Computed values

free-standing (011) slab of polar orthorhombic (Pca21) HfO2 with 8 cation layers, polarized along c, with F⁻ adsorbates on the positive surface and fluorine substituted for oxygen on the negative, each at a coverage of 2 per 37 Å²
functional: r2SCAN on r2SCAN+rVV10 geometries
remark: not checked against measurements
bulk energy of the parent phase with respect to monoclinic P21/c bulk: 61.7 meV per cation

low-density amorphous InGaZnO4 (5.53 g/cm³), O atom (bonded to 1 In, 1 Ga and 1 Zn; 3.73 Å from the defect) at an O vacancy holding one H (charge -1; as H on metal; the missing O was bonded to 3 In and 1 Ga; nearest metals Ga at 2.0 Å, In at 2.2 Å, In at 2.3 Å, In at 2.7 Å and In at 3.0 Å)
functional: r2SCAN
remark: such values missed their lab check; a learned potential made the glass; metals trap two of the electrons, and in HSE06 such forms are almost never as stable as charge +1; the sign means little, as η is near 1
oxygen-17 quadrupolar coupling C_Q: 5.31 MHz
electric field gradient asymmetry parameter: 0.98

SiO2, recoiling O atom, α-quartz structure, bonded to 2 Si, 180-atom cell at 0 K, kicked along [-0.37 -0.63 1 -0.83], 23° from pointing at a bonded neighbour, on a line that passes 0.6 Å from the Si atom 1.5 Å ahead, one trajectory after a recoil of 35.7 eV
functional: r2SCAN molecular dynamics
number of surviving O vacancies: 0.00
number of surviving Si vacancies: 0.00
final count of defect atoms (interstitials + shifted atoms + antisites): 3
number of same-species replacements: 0.00
distance between the initial and final positions of the primary knock-on atom (PKA): 1.9 Å

MoCl5 on the bare Y2O3(111) surface, bixbyite structure, undissociated, 0.52 molecules/nm²
functional: r2SCAN+rVV10
remark: at best metastable, as a reacted form is lower in r2SCAN+rVV10
slab deformation energy: 2.10 eV
E_def(adsorbate): 1.92 eV
interaction energy of adsorbate and substrate frozen in their adsorbed geometries: -8.31 eV
non-local van der Waals contribution to the adsorption energy: -0.55 eV
change in zero-point energy upon adsorption: 0.02 eV
top harmonic vibrational wavenumber of the adsorbate: 736 1/cm

Si(100) slab with HF uptake of 5.1 molecules per square nanometre, built from the bare p(2×2) surface with buckled dimers, removal of one surface atom as SiF2(g), simulation cell with a 1.18 nm² cross-section parallel to the surface
functional: rev-vdW-DF2//r2SCAN+rVV10
remark: not checked against measurements; a rebuilt layer, which a real surface needn't reach; an upper bound
E_rem, lowest value among the sites found, any ligands sourced from the surface: 2.66 eV

the gas-phase dissociative electron attachment e⁻ + Zr(NMe2)(OH)3 → Zr(OH)3⁻ + NMe2
functional: B2GP-PLYP-D3(BJ)//ωB97X-D3(BJ)
remark: not checked against measurements
reaction threshold energy from thermochemistry at 0 K: 3.46 eV

*MoO2Cl2 → *MoOCl2 + *O on Mo(110) predosed with oxygen to 10.7 atoms nm⁻², 1.12 nm² of surface per periodic cell
functional: harmonic transition-state theory on rev-vdW-DF2
remark: this method missed its lab check on clean surfaces' barriers; the layer has a lower arrangement that the search missed; the barrier may be far too high, as the path may not begin at the reactant's lowest pose; the layer rearranges into a higher form than its reference, and a lower one may exist; may be too fast, as any rise to the separated fragments isn't counted
log10(sr) at 300 °C, with sr the reactive sticking coefficient without blocking by the layer: 0.0

Ru(butadiene)(ethylbenzene)/O2 thermal ALD process for Ru on Ru(0001), doses: 10 Pa for 2 s then 100 Pa for 10 s, with 5 s purges, PhEt: ethylbenzene
functional: a mean-field microkinetic model on RPBE//rev-vdW-DF2 (worse than guessing on published processes)
remark: this model missed its lab check; the precursor already loosens a ligand as it lands; the model has no sink for the precursor's carbon, so any that stays limits growth; no growth of Ru, with solid RuO2 favoured; that may be false, as this functional puts deposition too far uphill
net Ru deposition per ALD cycle at 100 °C: 0.00 atoms/nm²